Computed values

wurtzite AlN (P63mc), Hf on Al's site next to interstitial H, charge +1, spin 1/2, about Cs symmetry, nucleus: Al with 4 N at 1.88 to 1.90 Å, 3.63 Å from the atom with the most spin by HSE06 (remark: this charge is never the stable one; the isotropic part lacks core polarization) → principal ²⁷Al hyperfine value (smallest in size) 6.95 MHz, principal ²⁷Al hyperfine value (middle in size) 7.31 MHz, principal ²⁷Al hyperfine value (largest in size) 9.56 MHz